Simulation summary

1. LuH₂ (Fm3̄m), at the lattice parameters of ScH₂: DFT-PBEsol mean distance to the nearest neighbour 2.046 Å, mean distance from the Lu site to its 8 nearest neighbours 2.046 Å
2. L10 AuCu (P4/mmm), +1.5% biaxial strain in the (001) plane, other dimensions held: DFT-PBEsol mean distance to the nearest neighbour 2.694 Å, shortest distance from Au to its first shell of neighbours 2.694 Å, longest distance from Au to its first shell of neighbours 2.883 Å
3. AuCd (P6₃/mmc), at the lattice parameters of AuSn: DFT-PBEsol mean distance to the nearest neighbour 2.816 Å, mean distance from the Cd site to its 6 nearest neighbours 2.861 Å
4. InAlP₂ (P4̄m2), -3.6% [100] uniaxial strain, lateral dimensions fixed: DFT-PBEsol mean distance to the nearest neighbour 2.387 Å, shortest distance from In to its first shell of neighbours 2.495 Å, longest distance from In to its first shell of neighbours 2.504 Å